Computed values

rev-vdW-DF2 gives the adsorbate cyclo[CH2CH2CH2CH2CHCH] on a RuAl(110) slab with Al and Ru both in the terminating layer a nearest surface Ru distance from adsorbate C of 2.26 Å, a nearest surface Ru distance from adsorbate H of 1.97 Å, a longest C-C bond length in the adsorbate of 1.53 Å and a C–H bond length in the adsorbate of 1.14 Å. r2SCAN+rVV10 gives acetylacetone enol adsorbed on a bare Ru(10-10) slab (associative (non-dissociative) adsorption at 1.09 nm⁻²) a minimum C-Ru distance between adsorbate C and surface Ru of 2.14 Å, a minimum O-Ru distance between adsorbate O and surface Ru of 2.03 Å, a minimum H-Ru distance between adsorbate H and surface Ru of 1.93 Å, a largest change in C-O bond length on adsorption of 0.127 Å, a largest change in carbon-carbon bond length on adsorption of 0.122 Å and a largest change in C-H bond length on adsorption of 0.068 Å.